Within transition-state theory on r²SCAN+rVV10, the reaction Mo(C6H6)2 → C12H11Mo* + H* (by C-H scission) at a full inhibitor layer of acetylacetone (enol) (bound by Hacac → C5H7O2* + ½ H2; 2.7 per nm²) on bare W(110) slab (1.48 nm² supercell, gas pressure 10 Pa) (remark: not checked against measurements; an unconfirmed saddle; the top may be a constrained point on the way into the layer; with estimated vibrations) is found to have a base-10 logarithm of the Arrhenius A factor for reaction from the adsorbed precursor state in s⁻¹ at 250 °C of 11.9 and a log10 k_fwd (k_fwd in s⁻¹, adsorbed reactant) at 250 °C of -15.3.